Calculated properties

compound & case & method & remark & impurity segregation energy with respect to the substitutional position in bulk Ru (negative = attractive) [eV] \\
\hline
Ti at the (11-23)[1-100] symmetric tilt grain boundary of hcp Ru & X_Ru substitutional at the GB, distance to GB plane 2.0 Å, one X atom per 0.83 nm² & r²SCAN & this method missed its lab check & -0.10 \\